First-principles data

DFT (r2SCAN) predicts that an indium-on-platinum substitution (site 3 of 3) in VPt3Se5Te3 (space group P3m1) (1/9 substitution) has a D(E) averaged from about 0.4 eV below to about 0.4 eV above EF of 0.416 states/eV per atom, a spin polarization near EF of 37.71 %, a total spin moment per cell of 4.549 μ_B and a maximum atom-resolved spin moment of 1.901 μ_B.
DFT-PBEsol gives YNp3Sb4 (space group Pm-3m) a D(E) averaged from about 0.4 eV below to about 0.4 eV above EF of 2.706 states/eV per atom, a spin polarization near EF of 93.54 %, a modulus of rigidity (Hill average) of 27.86 GPa, an isotropic Young's modulus in the Voigt–Reuss–Hill (VRH) scheme of 73.55 GPa, a frequency of the highest optical mode at Γ in the computed cell of 174.0 cm⁻¹ and a maximum atom-resolved spin moment of 3.612 μ_B.